DFT results

Within PBEsol on HSE06 geometries, a Si dangling bond (backed by three Si, a centre of the Pb family) (charge +1; 1.5 Å into the Si from the interface; nearest its centre are Si at 0.0 Å, Si at 2.3 Å and Si at 2.4 Å) in a stack of SiO2 on Si(110) (model 2) (remark: atoms' shifts narrowly missed their lab check; one small model of the interface) is found to have an initial-state O 1s binding-energy shift caused by the defect (one atom 3.5 Å from the defect's centre) of 0.44 eV, an initial-state Si 2p binding-energy shift caused by the defect (one atom 3.6 Å from the defect's centre, the lower in value of 2 sorts there) of 0.34 eV, an initial-state Si 2p binding-energy shift caused by the defect (one atom 3.6 Å from the defect's centre, the higher in value of 2 sorts there) of 0.48 eV, an initial-state Si 2p binding-energy shift caused by the defect (one atom 3.8 Å from the defect's centre) of 0.36 eV, an initial-state O 1s binding-energy shift caused by the defect (one atom 3.8 Å from the defect's centre) of 0.25 eV and an initial-state Si 2p binding-energy shift caused by the defect (one atom 3.9 Å from the defect's centre, the lower in value of 2 sorts there) of 0.28 eV.
Within PBEsol on HSE06 geometries, Ti on Hf's site (charge -4; spin moment 2 μB; at the interface; nearest its centre are Ti at 0.0 Å, O at 2.1 Å and O at 2.2 Å) in a stack of amorphous HfO₂ film on amorphous SiO₂ (remark: atoms' shifts narrowly missed their lab check; one small model of the interface; includes a wider rearrangement of the stack; atoms move off their sites) is found to have an initial-state O 1s binding-energy shift caused by the defect (one atom 2.1 Å from the defect's centre) of -1.07 eV, an initial-state O 1s binding-energy shift caused by the defect (one atom 2.2 Å from the defect's centre, the lower in value of 2 sorts there) of -1.02 eV, an initial-state O 1s binding-energy shift caused by the defect (one atom 2.2 Å from the defect's centre, the higher in value of 2 sorts there) of -0.66 eV, an initial-state O 1s binding-energy shift caused by the defect (one atom 2.3 Å from the defect's centre) of -1.12 eV, an initial-state O 1s binding-energy shift caused by the defect (one atom 2.4 Å from the defect's centre) of -1.34 eV and an initial-state Si 2p binding-energy shift caused by the defect (one atom 2.6 Å from the defect's centre) of -1.88 eV.
Within PBEsol on HSE06 geometries, interstitial H (charge +1; 5.8 Å into the amorphous InGaZnO4 from the interface; nearest its centre are H at 0.0 Å, O at 1.0 Å and O at 1.8 Å) in a stack of amorphous HfO₂ film on amorphous InGaZnO₄ (remark: atoms' shifts narrowly missed their lab check; one small model of the interface; includes a wider rearrangement of the stack) is found to have an initial-state O 1s binding-energy shift caused by the defect (one atom 1.0 Å from the defect's centre) of 0.92 eV, an initial-state O 1s binding-energy shift caused by the defect (one atom 1.8 Å from the defect's centre) of 0.29 eV, an initial-state In 3d binding-energy shift caused by the defect (one atom 2.5 Å from the defect's centre) of 0.28 eV, an initial-state Ga 2p binding-energy shift caused by the defect (one atom 2.5 Å from the defect's centre) of 0.17 eV, an initial-state Zn 2p binding-energy shift caused by the defect (one atom 2.6 Å from the defect's centre) of 0.17 eV and an initial-state In 3d binding-energy shift caused by the defect (one atom 2.6 Å from the defect's centre) of 0.13 eV.
An O vacancy with added H (charge +2; spin moment 1 μB; 1.4 Å into the amorphous InGaZnO4 from the interface; nearest its centre are H at 0.0 Å, O at 1.0 Å and O at 2.5 Å) in a stack of amorphous SiO₂ film on amorphous InGaZnO₄ was studied in PBEsol on HSE06 geometries (remark: atoms' shifts narrowly missed their lab check; one small model of the interface; includes a wider rearrangement of the stack; atoms move off their sites; the passivant doesn't stay bonded at the defect), where its initial-state O 1s binding-energy shift caused by the defect (one atom 3.3 Å from the defect's centre, the higher in value of 2 sorts there) equals 0.48 eV, its initial-state O 1s binding-energy shift caused by the defect (one atom 3.4 Å from the defect's centre) equals -0.39 eV, its initial-state O 1s binding-energy shift caused by the defect (one atom 3.5 Å from the defect's centre) equals 0.23 eV and its initial-state Si 2p binding-energy shift caused by the defect (one atom 3.6 Å from the defect's centre) equals 0.77 eV.
An O vacancy (charge 0; 1.1 Å into the amorphous Al2O3 from the interface at the N face (000-1) of Al0.25Ga0.75N; nearest its centre are N at 0.2 Å, Al at 1.7 Å and Al at 1.7 Å) in a stack of Al₂O₃ layer on the (0001) surface of Al₀.₂₅Ga₀.₇₅N was studied in PBEsol on HSE06 geometries (remark: atoms' shifts narrowly missed their lab check; one small model of the interface; the glass has partly ordered; atoms move off their sites), where its initial-state O 1s binding-energy shift caused by the defect (one atom 3.3 Å from the defect's centre, the higher in value of 2 sorts there) equals -0.06 eV and its initial-state Ga 2p binding-energy shift caused by the defect (one atom 3.3 Å from the defect's centre) equals 0.39 eV.
Within PBEsol on HSE06 geometries, interstitial H (charge +1; 3.8 Å into the amorphous SiO2 from the interface at the Si face (0001) of 4H-SiC; nearest its centre are H at 0.0 Å, O at 1.0 Å and H at 2.0 Å) in a stack of SiO₂ on polar 4H-SiC surfaces (remark: atoms' shifts narrowly missed their lab check; one small model of the interface; a bond of the stack has broken) is found to have an initial-state O 1s binding-energy shift caused by the defect (one atom 3.5 Å from the defect's centre, the lower in value of 2 sorts there) of 0.59 eV and an initial-state O 1s binding-energy shift caused by the defect (one atom 3.5 Å from the defect's centre, the higher in value of 2 sorts there) of 0.78 eV.
An O vacancy (charge +2; 2.7 Å into the amorphous SiO2 from the interface; nearest its centre are O at 2.2 Å, O at 2.2 Å and Si at 2.5 Å) in a stack of SiO2 on Si3N4 was studied in PBEsol on HSE06 geometries (remark: atoms' shifts narrowly missed their lab check; one small model of the interface), where its initial-state O 1s binding-energy shift caused by the defect (one atom 3.2 Å from the defect's centre) equals 1.67 eV, its initial-state O 1s binding-energy shift caused by the defect (one atom 3.4 Å from the defect's centre, the lower in value of 2 sorts there) equals 1.06 eV, its initial-state O 1s binding-energy shift caused by the defect (one atom 3.4 Å from the defect's centre, the higher in value of 2 sorts there) equals 2.66 eV, its initial-state Si 2p binding-energy shift caused by the defect (one atom 3.5 Å from the defect's centre) equals 2.01 eV, its initial-state Si 2p binding-energy shift caused by the defect (one atom 3.6 Å from the defect's centre) equals 2.18 eV and its initial-state O 1s binding-energy shift caused by the defect (one atom 3.8 Å from the defect's centre, the lower in value of 2 sorts there) equals 1.26 eV.
Within PBEsol on r2SCAN geometries, Si on Ti's site (0.9 Å outside the electrode's outer plane; nearest its centre are Si at 0.0 Å, O at 1.7 Å and O at 1.7 Å) in a stack of TiN(001)/amorphous HfO₂/TiN(001) with an excess of 5.2 O atoms nm⁻² (remark: atoms' shifts narrowly missed their lab check; one small model of the interface; the stack has a lower, rebuilt form; includes a wider rearrangement of the stack; atoms move off their sites) is found to have an initial-state O 1s binding-energy shift caused by the defect (one atom 1.7 Å from the defect's centre, the lower in value of 2 sorts there) of 0.19 eV, an initial-state O 1s binding-energy shift caused by the defect (one atom 1.7 Å from the defect's centre, the higher in value of 2 sorts there) of 0.46 eV, an initial-state N 1s binding-energy shift caused by the defect (one atom 1.7 Å from the defect's centre) of -0.53 eV, an initial-state N 1s binding-energy shift caused by the defect (one atom 1.8 Å from the defect's centre) of -0.39 eV, an initial-state Hf 4f binding-energy shift caused by the defect (one atom 3.0 Å from the defect's centre) of 0.53 eV and an initial-state Ti 2p binding-energy shift caused by the defect (mean over 2 atoms 3.3 Å from the defect's centre, the lower in value of 2 sorts there) of -0.03 eV.